Computed values

C10H10Cl4N2Pt (C2/m), at 3 GPa | r2SCAN+D3(BJ) | distance from chlorine to the furthest atom in its first coordination sphere: 2.749 angstrom | relative change in volume ΔV/V_0: -10.31 %
C6H10Cl4N4Pt (P-1), at 2 GPa | HSE06+D3 | distance from chlorine to the furthest atom in its first coordination sphere: 2.292 angstrom | relative change in volume ΔV/V_0: -11.03 %
C2Cl16Si6 (P-1) | r2SCAN+D3(BJ) | distance from chlorine to the furthest atom in its first coordination sphere: 2.033 angstrom
C4Cl4S3 (P-1), -0.75% biaxial strain in the (001) plane | HSE06+D3 | distance from chlorine to the furthest atom in its first coordination sphere: 2.034 angstrom | ε_zz (z normal to the (001) plane): 0.411 %
Cl (elemental chlorine) (Cmce), at 1.5 GPa | HSE06+D3 | distance from chlorine to the furthest atom in its first coordination sphere: 1.970 angstrom | relative change in volume ΔV/V_0: -17.54 %
MnO3Cl (Cmc21), at 4 GPa | HSE06+D3 | distance from chlorine to the furthest atom in its first coordination sphere: 2.058 angstrom | relative change in volume ΔV/V_0: -22.21 %
Ag2TeCl6 (R-3), -0.5% biaxial strain in the (11-20) plane | r2SCAN+D3(BJ) (remark: doubtful) | distance from chlorine to the furthest atom in its first coordination sphere: 2.931 angstrom
C7H7ClO4 (P-1) | HSE06+D3 | distance from chlorine to the furthest atom in its first coordination sphere: 1.720 angstrom
Si2H2Cl4 (P21/c), at 2 GPa | r2SCAN+rVV10 | distance from chlorine to the furthest atom in its first coordination sphere: 2.046 angstrom | relative change in volume ΔV/V_0: -13.56 %
VClBr3 (Pmn21) | r2SCAN+D3(BJ) | distance from chlorine to the furthest atom in its first coordination sphere: 2.138 angstrom
C6Cl2N2S4 (P21/c), +1.2% biaxial strain in the (001) plane | HSE06+D3 | distance from chlorine to the furthest atom in its first coordination sphere: 1.702 angstrom
FeTeCl7 (P1), at 2 GPa | r2SCAN+D3(BJ) | distance from chlorine to the furthest atom in its first coordination sphere: 2.334 angstrom | relative change in volume ΔV/V_0: -10.61 %
Mo2O2ICl7 (P1) | r2SCAN+rVV10 | distance from chlorine to the furthest atom in its first coordination sphere: 2.308 angstrom
C8H2Cl4O4 (C2/m), at 1.5 GPa | HSE06+D3 | distance from chlorine to the furthest atom in its first coordination sphere: 1.696 angstrom | relative change in volume ΔV/V_0: -12.93 %
C8H12Cl4N4O2V2 (P-1), at 2 GPa | r2SCAN+D3(BJ) | distance from chlorine to the furthest atom in its first coordination sphere: 2.397 angstrom | relative change in volume ΔV/V_0: -11.82 %
C12H16Cl2AuN4O2 (P-1), -0.8% biaxial strain in the (001) plane | r2SCAN+D3(BJ) | distance from chlorine to the furthest atom in its first coordination sphere: 2.664 angstrom | ε_zz (z normal to the (001) plane): 0.623 %
CCl3F3Si (C2/m), +2.4% uniaxial strain along [100] | HSE06+D3 | distance from chlorine to the furthest atom in its first coordination sphere: 2.009 angstrom
C6H16Al2Cl4N2 (P-1), +1% uniaxial strain along [010] | HSE06+D3 | distance from chlorine to the furthest atom in its first coordination sphere: 2.115 angstrom
ScICl (P1), +0.75% biaxial strain in the (001) plane | r2SCAN+D3(BJ) | distance from chlorine to the furthest atom in its first coordination sphere: 2.823 angstrom | ε_zz (z normal to the (001) plane): -0.442 %
C2H6Cl5SeTa (Cmc21) | HSE06+D3 | distance from chlorine to the furthest atom in its first coordination sphere: 2.330 angstrom
C18H12ClN3O3 (P-1), at 8 GPa | rVV10 | distance from chlorine to the furthest atom in its first coordination sphere: 1.747 angstrom | relative change in volume ΔV/V_0: -21.31 %
C20H8Cl4N2 (P21/c), at 1 GPa | r2SCAN+D3(BJ) | distance from chlorine to the furthest atom in its first coordination sphere: 1.719 angstrom | relative change in volume ΔV/V_0: -6.196 %
AuCl3 (P21/c), at 2 GPa | r2SCAN+D3(BJ) | distance from chlorine to the furthest atom in its first coordination sphere: 2.346 angstrom | relative change in volume ΔV/V_0: -10.21 %
C6H8Cl6Cu2N4 (P-1), -1.6% biaxial strain in the (001) plane | r2SCAN+D3(BJ) (remark: not the ground state) | distance from chlorine to the furthest atom in its first coordination sphere: 2.699 angstrom | ε_zz (z normal to the (001) plane): 1.291 %
FrAgSnCl2F4 (C2), -0.8% biaxial strain in the (001) plane | HSE06 | distance from chlorine to the furthest atom in its first coordination sphere: 2.640 angstrom
C2H3AuClN (P21/m), at 0.5 GPa | r2SCAN+D3(BJ) | distance from chlorine to the furthest atom in its first coordination sphere: 2.282 angstrom | relative change in volume ΔV/V_0: -3.687 %
Zn2OCl2 (Fddd), +0.5% uniaxial strain along [001] | HSE06 | distance from chlorine to the furthest atom in its first coordination sphere: 2.441 angstrom | strain averaged over the two transverse directions: -0.301 %
SiCl2F3I (Cmce), at 1 GPa | r2SCAN+D3(BJ) | distance from chlorine to the furthest atom in its first coordination sphere: 2.513 angstrom | relative change in volume ΔV/V_0: -6.843 %
AgH2OCl (Pmma), +2% biaxial strain in the (001) plane | r2SCAN | distance from chlorine to the furthest atom in its first coordination sphere: 2.220 angstrom | ε_zz (z normal to the (001) plane): -2.767 %
C18H4Cl4N4S4 (P-1), at 0.5 GPa | HSE06+D3 | distance from chlorine to the furthest atom in its first coordination sphere: 1.707 angstrom | relative change in volume ΔV/V_0: -4.028 %
Ag3Te6BrCl2 (P1), at 1.5 GPa | PBEsol | distance from chlorine to the furthest atom in its first coordination sphere: 3.014 angstrom | relative change in volume ΔV/V_0: -6.077 %
CrSCl (chromium thiochloride) (Pmmn), -1% biaxial strain in the (001) plane | rev-vdW-DF2 | distance from chlorine to the furthest atom in its first coordination sphere: 2.355 angstrom | ε_zz (z normal to the (001) plane): 1.221 %